Calculated properties

formula  case  method  remark  IR intensity per cell summed over both in-plane directions [km/mol]
α-cristobalite SiO2(101) with 4.9 single silanols per nm²  band of the bend of OH bonded to Hf and Si (one mode per cell) at the reacting site after the step O-H* + HfI4 → O-HfI3* + HI, 1.6 nm² cell  PBEsol  not checked against measurements; the product may have lower forms; rough, from few k-points  120